First-principles data

Calculations on an isolated slab with 6 metal-atom layers built from bulk ferroelectric Pca21 ZrO2 in the (111) orientation (polar axis c, with 1 × (OH⁻ added on the positive face and H⁺ added on the negative face), doped with 2 La for Zr and 1 O vacancy per 46 Å² cell, dopants in the outermost cation layer at the polarization's positive face) with r²SCAN on r²SCAN+rVV10 geometries (remark: not checked against measurements) yield a solution energy (hexagonal La2O3 consumed, monoclinic ZrO2 formed) of -1.004 eV per La.